Calculations on a substitutional Be impurity at the C site in 4H-SiC (P63mc) (4H polytype, quasi-cubic (k) C site, charge +4, Be relaxed off the site, like an interstitial beside a vacancy) with r2SCAN + T-matrix (remark: not checked against measurements; the defect's scattering is probably a little low; a weak resonance can come from the cell's size) yield a phonon frequency at the scattering resonance of 4.6 THz.